{"compound": "TiSn2S3Se3", "space_group": "P3m1", "system": "Ga_Sn (site 2 of 2), 1 in 8", "method": "r2SCAN+D3(BJ)", "remark": "doubtful: the moment doesn't fit the electron count, so bands are partly filled on this k-mesh", "net spin moment of the cell [μB]": 0.739, "largest spin moment on one atom [μB]": 0.165}